Crystal & System & Method & Remark & Segregation energy at the most stable site, relative to a substitutional site in bulk Ru (negative = favorable segregation) [eV] \\
\hline
Si-decorated (21-31) twin boundary in hcp Ru & area per solute atom of 0.93 nm² & PBEsol & the same calculation in r2SCAN missed its lab check & -1.16 \\